Simulation summary

[r²SCAN with HSE06 band edges] HgP2 [Pna21, #33], C incorporated on the P sublattice, crystallographic site 4a located at 0.01, 0.73, 0.15: (+1/−1) transition level above the valence band = 0.23 eV, (+1/−1) transition level below the conduction band = 1.69 eV
[DFT-HSE06] C3H6MnN4O4 [Pca21, #29], (100) surface plane, terminated by a half layer of H, with O beneath, from the bulk band edges: E_vac − E_VBM = 6.2 eV